Computed values

crystal & space group & system & method & remark & isotropic hyperfine parameter a(⁶⁹Ga) [MHz] & b(⁶⁹Ga) (axial hf term, A∥ = a + 2b) [MHz] \\
\hline
α-gallium mononitride & - & S$_{N}$-V$_{Ga}$ complex, charge 0, spin 1, about C1 symmetry, nucleus: Ga with 4 N at 1.92 to 1.95 Å, 1.93 Å from the atom with the most spin & PBEsol on HSE06 geometries & the isotropic part lacks core polarization & -41.3 & -0.14 \\
β-gallium sesquioxide & - & Al$_{Ga}$-Be$_{Ga}$ complex, charge 0, spin 1/2, on the Ga site with 4 O at a mean 1.84 Å and the Ga site with 6 O at a mean 2.00 Å, about C1 symmetry, nucleus: Ga with 6 O at 1.92 to 2.08 Å, 2.08 Å from the atom with the most spin, the lower in isotropic coupling's size of 2 such & r2SCAN on HSE06 geometries & the isotropic part lacks core polarization; in a test radical the isotropic part was over 25% off the all-electron value & -52.9 & -1.19 \\
zinc-blende GaAs & F-43m & W on Ga's site, charge +1, spin 1, about Td symmetry, nucleus: Ga with 4 As at 2.45 to 2.49 Å, 4.04 Å from the atom with the most spin, mean of 12 alike & PBEsol on HSE06 geometries & the isotropic part lacks core polarization & 62.9 & 3.16 \\
zinc blende gallium monophosphide & - & Ru$_{Ga}$ center, charge -1, spin 1, about C3v symmetry, nucleus: Ga with 4 P at 2.37 to 2.38 Å, 3.73 Å from the atom with the most spin, mean of 3 alike & HSE06 & the ground state is unsure; the isotropic part lacks core polarization & -14.0 & -0.82 \\
InGaZnO$_4$ (indium gallium zinc oxide) & #10 & W$_{Ga}$ center, Ga and Zn ordered in rows, charge +2, spin 1/2, about Cs symmetry, nucleus: Ga with 5 O at 1.85 to 2.14 Å, 3.4 Å from the atom with the most spin, mean of 2 alike & r2SCAN on HSE06 geometries & sensitive to the k-mesh; the isotropic part lacks core polarization; in a test radical the isotropic part was over 25% off the all-electron value & 30.2 & 0.91 \\